Co2Fe2Mn [P-1] was studied in MACE-MPA-0 (machine-learned potential), where its bulk modulus equals 152 GPa. Within GGA-PBEsol, Ag4AuIn [C2/m] is found to have a bulk modulus of 118 GPa.